First-principles data

crystal & space group & system & functional & remark & DOS within ~0.2 eV of E$_F$ [states/eV per atom] \\
\hline
HfTi3 & P63/mmc & - & r²SCAN & - & 0.963 \\
PdAuSn$_8$(010) slab & C222, no. 21 & slab thickness = 5.8 Å & PBEsol & doubtful & 0.210 \\
InGaNAs & R3m, no. 160 & - & PBE+D3(BJ) & - & 0.298 \\
tetragonal WSi$_2$(100) slab & I4/mmm, no. 139 & slab thickness = 4.8 Å & PBE & - & 0.858 \\